DFT results

Within PBEsol, Sr2BiBr (space group #166) is found to have a calculated Eg of 0.53 eV.
Within PBEsol, Ba3SrGa4Si4 (space group #187) is found to have a DOS within ~0.4 eV of EF of 0.457 states/eV per atom, a modulus of rigidity (Hill average) of 42.24 GPa, a Young's modulus (Voigt–Reuss–Hill average) of 101.0 GPa, a single-crystal elastic constant C11 of 126.3 GPa, a single-crystal elastic constant C12 of 32.46 GPa and a single-crystal elastic constant C13 of 26.13 GPa.
AuIn4AlSe8 (space group #111) was studied in HSE06, where its calculated Eg equals 1.09 eV.
HgAlSBr (space group #8) was studied in PBEsol, where its V/N equals 28.1 Å^3/atom.
CuSi2P3 (space group #44) was studied in AM05, where its V/N equals 17.9 Å^3/atom.
TiZrTaS6 (space group #156) was studied in HSE06+D3(BJ), where its DOS within ~0.2 eV of EF equals 0.246 states/eV per atom.
MnCrAl (space group P4/nmm) was studied in HSE06, where its softest optical mode frequency at q = 0 (negative if unstable) equals 162.8 cm-1.
Within PBEsol, D1a WNi4 (+1.2% uniaxial deformation along [110]) is found to have a calculated Eg of 0.00 eV.
Within PBEsol+D3, Li2SiSSe2 (space group #36) is found to have a V/N of 21.0 Å^3/atom.
Within PET-OMat-S (machine-learned potential), CdSiN2 (space group #122) (under an applied pressure of 15 GPa) is found to have a V/N of 11.2 Å^3/atom.
Mo4N3 (space group I4/mmm) was studied in HSE06, where its softest optical mode frequency at q = 0 (negative if unstable) equals -372.6 cm-1.
LaAlBr6 (space group #225) was studied in LAK, where its V/N equals 40.2 Å^3/atom.
NiTaO4 (space group F222) (on the lattice of FeTaO4) was studied in PBEsol+DMFT, where its largest long-lived d-shell local moment in the paramagnetic state equals 1.038 Bohr magnetons, its instantaneous d-shell moment (maximum over sites) equals 1.500 Bohr magnetons and its mass enhancement m*/m equals 3.645.
Within HSE06, Ta2WSiC4 (space group #156) is found to have a softest optical mode frequency at q = 0 (negative if unstable) of 59.07 cm-1.
Ba2GeO4 (space group #139) (+2% uniaxial deformation along [001]) was studied in r²SCAN, where its softest optical mode frequency at q = 0 (negative if unstable) equals 102.1 cm-1.
Within r²SCAN, MnCoB (space group #46) (remark: doubtful: the cell and its end members may not have kept one structure) is found to have a ΔE_mix vs. I4/mcm Mn2B and I4/mcm Co2B of -137.0 meV per atom.